Computed values

| Compound | Symmetry | System | Method | Work function [eV] |
|---|---|---|---|---|
| Al2Pt5Mg(100) surface | I4/mmm | 10.0 Å film | HSE12 | 4.7 |
| Y2PdGa | Fm-3m | (110) surface, 7.4 Å film | DFT (LDA) | 3.8 |
| Al2Ag5(110) surface | I4/mmm | 6.5 Å film | DFT (LDA) | 4.4 |
| MoW2(100) surface | I4/mmm | 11.0 Å film | DFT (LDA) | 4.4 |